[revPBE] N5 Ti4 Zr1 [No. 71], (001) face, 22.7 Å slab (remark: doubtful: it includes the strain energy of another functional's geometry): surface energy σ = 2.40 J m⁻²
[PBEsol] scandium phosphide [No. 194]: cell parameter a = 3.695 Å, unit-cell parameter c = 12.48 Å, mass per unit volume = 3.419 g/cc, mean nearest-neighbour (NN) spacing = 2.629 Å, closest atom–atom distance = 2.616 Å; vs measured: ScP (Fm-3m): density = 3.28 g/cm³ (X-ray)